{"compound": "Cr₄Mo", "space_group": "I4/m", "system": "(100) face, 9.7 Å film", "method": "HSE06", "remark": "doubtful: it includes the strain energy of another functional's geometry", "surface energy [J/m2]": 3.64}
{"compound": "Ba4PdAg3", "space_group": "Pmm2", "system": "In substituting for Pd, 1 in 4", "method": "TM", "remark": "doubtful: it includes the strain energy of another functional's geometry", "substitution energy [eV]": 0.15}
{"compound": "AgAt", "space_group": "F-43m", "system": "neutral Ag vacancy, 32-atom cell", "method": "rev-vdW-DF2", "calculated widest gap near the Fermi level [eV]": 0.642, "calculated gap between filled and empty levels [eV]": 0.000}
{"compound": "NiCu2Sn4", "space_group": "C2/m", "method": "r2SCAN+rVV10", "energy of formation [eV/atom]": -0.05}
{"compound": "Sn₃AgPd₁₂", "space_group": "P4/mmm", "system": "Sn-site Cd (site 1 of 2), 1 in 6", "method": "r2SCAN", "density of states within about 0.4 eV of the Fermi level [states/eV per atom]": 0.701}
{"compound": "Ta₂NbTi₂C₅", "space_group": "R-3m", "method": "r2SCAN+SOC", "density of states within about 0.4 eV of the Fermi level [states/eV per atom]": 0.282}
{"compound": "Ag₃Mg", "space_group": "C2/m", "method": "r2SCAN", "density of states within about 0.4 eV of the Fermi level [states/eV per atom]": 0.252}
{"compound": "AgZr₂Sc₂", "space_group": "I4/mmm", "system": "(110) face, 4.5 Å film", "method": "LDA", "remark": "doubtful: it includes the strain energy of another functional's geometry", "surface energy [J/m2]": 1.38}